[B3LYP-D4/C-PCM with no outer waters] aqueous [Hg(C3H2O4)(OH)(H2O)]⁻, T-shaped, singlet, ligand bound by 1 carboxyl O; ligand, in any protonation state: malonate: bond length from Hg to the ligand's carboxyl O = 2.059 Å, bond length from Hg to hydroxide = 2.005 Å, bond length from Hg to water = 2.744 Å